ordered Si0.875Ge0.125 (space group P-43m, cubic), Sb_Ge, 1-in-4 replacement
functional: SevenNet-0 (machine-learned potential)
substitutional energy: 0.37 eV

ordered MgSe0.4Te0.6 (space group C2/m, monoclinic), Mn_Mg (site 3 of 3), 1-in-15 replacement
functional: r²SCAN
substitutional energy: 1.02 eV

InMo3Te3 (space group P6_3/m, hexagonal), Pb_In, 1-in-4 replacement
functional: PET-OMat-S (machine-learned potential)
substitutional energy: 0.45 eV

SnHfS4 (space group P3m1, trigonal), Zr_Hf, 1-in-4 replacement
functional: r²SCAN+D3(BJ)
substitutional energy: 0.09 eV

CrCaF4 (space group I4/mcm, tetragonal), Cl_F, 1-in-16 replacement
functional: LDA
remark: doubtful: it includes the strain energy of another functional's geometry
substitutional energy: 2.79 eV

PdBi2 (space group I4/mmm, tetragonal), Sb_Bi, -1.2% biaxial strain in the (001) plane, 1/18 doping
functional: rev-vdW-DF2
remark: doubtful: it includes the strain energy of another functional's geometry
substitutional energy: -0.02 eV

ordered Hf0.5Zr0.5N (space group P-3m1, trigonal), Sc_Zr, 1-in-8 replacement
functional: LAK
remark: doubtful: it includes the strain energy of another functional's geometry
substitutional energy: -0.22 eV

NbZrHf2N4 (space group Cmmm, orthorhombic), F_N (next to 4 Hf, 1 Nb and 1 Zr), 1-in-16 replacement
functional: SevenNet-0 (machine-learned potential)
substitutional energy: -0.13 eV

CoPtAl2 (space group P4/mmm), Cu substituting for Co, 1 in 8
functional: GGA-PBEsol
substitutional energy: 0.81 eV

ordered In0.25Ga0.75P (space group R3m, rhombohedral), Hg_Ga (site 3 of 3), +3% biaxial strain in the (0001) plane (cubic {111}), 1 in 12 substituted
functional: GGA-PBEsol
substitutional energy: 1.59 eV

ordered Ge0.5Si0.5O2 (space group Cmmm, orthorhombic), Al_Si, 1-in-8 replacement
functional: GGA-PBE
substitutional energy: 0.61 eV

MoTa (space group Cmmm, orthorhombic), Sc_Ta, 1-in-16 replacement
functional: r²SCAN
remark: doubtful: it includes the strain energy of another functional's geometry
substitutional energy: 1.22 eV

ordered In0.75Ga0.25N (space group Pm, monoclinic), Mg_Ga, 1-in-4 replacement
functional: PBE+D3
remark: doubtful: it includes the strain energy of another functional's geometry
substitutional energy: 0.53 eV

PtMg2O4 (space group Imma, orthorhombic), Sb_Mg (4-fold site), 1-in-8 replacement
functional: GGA-PBE
remark: doubtful: it includes the strain energy of another functional's geometry
substitutional energy: 4.89 eV

spinel Ni2GeO4, Sb_Ge, 1-in-4 replacement
functional: BLYP
remark: doubtful: it includes the strain energy of another functional's geometry
substitutional energy: 1.79 eV

GaAlAs2 (space group P3m1), Sn substituting for Al, under -0.8% of biaxial strain in the (0001) plane, 1 in 9
functional: WC
remark: doubtful: it includes the strain energy of another functional's geometry
substitutional energy: 1.88 eV